S1 Se3 Zr4 (I4mm) by optB88-vdW (remark: doubtful: it includes the strain energy of another functional's geometry) -> ZrS–ZrSe mixing energy (P4/nmm endmembers as reference) 14.14 meV atom⁻¹